compound & case & functional & remark & result \\
\hline
non-crystalline In–Ga–Zn oxide with [In]:[Ga]:[Zn] = 4:2:3 & nearest metal to an H on metal at an O vacancy holding one H (charge +1) & HSE06 ΔSCF on r2SCAN geometries & not checked against measurements; a learned potential made the glass; some sites include a lasting rearrangement of the glass & 1σ of the Ga 2p CLS (N = 7 sites with Ga as that atom) 0.14 eV; 1σ of the Zn 2p CLS (N = 4 sites with Zn as that atom) 0.07 eV \\
low-density non-crystalline InGaZnO$_4$ (mass density 5.53 g/cm³) & nearest metal to an H on metal at interstitial H (charge -1) & HSE06 ΔSCF on r2SCAN geometries & not checked against measurements; a learned potential made the glass; most sites include a lasting rearrangement of the glass; most sites probably have a lower form & 1σ of the Ga 2p CLS (N = 7 sites with Ga as that atom) 0.19 eV \\
amorphous In-Ga oxide (In:Ga = 1:1) & nearest metal to an H on metal at an O vacancy holding one H (charge -1; with two electrons trapped on metals) & r2SCAN ΔSCF & not checked against measurements; a learned potential made the glass; some sites may ionize in a larger cell; most sites are probably less stable than at charge +1 & 1σ of the Ga 2p CLS (N = 7 sites with Ga as that atom) 0.16 eV \\
amorphous In-Ga-Zn oxide (In:Ga:Zn = 1:3:2) & metal atom (of those within 4 Å) whose 1s level changes most at an O vacancy (charge +2) & r2SCAN ΔSCF & not checked against measurements; a learned potential made the glass; some sites include a lasting rearrangement of the glass & 1σ of the Ga 2p CLS (N = 7 sites with Ga as that atom) 0.14 eV \\